SrZnGa₂Sn in Imm2, no. 44 was studied in r²SCAN, where its electric field gradient V_zz at Sr equals 1.52 ×10²¹ V/m², its electric field gradient asymmetry η at the strontium nucleus equals 0.20, its Sr quadrupolar coupling constant C_Q (absolute value) equals 11.2 MHz, its maximum strontium nuclear quadrupole resonance (NQR) frequency equals 1.87 MHz, its electric field gradient V_zz at Zn equals -2.87 ×10²¹ V/m² and its electric field gradient asymmetry η at the zinc nucleus equals 0.13. C₄H₁₂AgNSe₅ in Cc, no. 9 was studied in r²SCAN+rVV10, where its energy above the hull (EAH) equals 89 meV/atom, its cohesive energy per atom equals 3.62 eV per atom and its crystal density equals 3.08 g/cm³. Within r²SCAN+rVV10, AuAlTe₂ in P4₂/m, no. 84 is found to have an average volume per atom of 33.2 Å³ per atom. Within r²SCAN+rVV10, K₂Pu₂SnS₆ in C2/m, no. 12 is found to have an average volume per atom of 28.0 Å³ per atom. Sc2Ag4In3 in P-3m1 was studied in r²SCAN, where its average volume per atom equals 19.9 Å³ per atom. Within r²SCAN, HfFePtAl in F-43m, no. 216 is found to have a magnitude of m_s(Fe) with SOC of 1.93 Bohr magnetons. Within r²SCAN, La₂RhSi in Amm2, no. 38 is found to have a free-carrier plasma frequency of 2.92 eV, a root-mean-square Fermi velocity of 2.79 ×10⁵ m/s, a ρ_0 × λ of 17.4 ×10⁻¹⁶ Ω m², a minimum plasma frequency of 2.10 eV, a plasma frequency along the direction where it is highest of 3.31 eV and a resistivity scaling figure of merit ρλ for the best axis of 13.8 ×10⁻¹⁶ Ω m². Within r²SCAN+rVV10, FrCuCl₃ in C2/c, no. 15 is found to have a nearest-neighbour bond length d(Cu–Cl) of 2.30 angstrom and a nearest-neighbour bond length d(Fr–Cl) of 3.59 angstrom.